Simulation summary

rev-vdW-DF2 run on adsorbed CF3CHCHC(CF3)O → adsorbed CF3CCHC(CF3)O + adsorbed H on θ-CuAl2(101) with Al/Cu termination (remark: this method missed its lab check) finished: Ea,app (from the gas-phase reactant) = -0.92 eV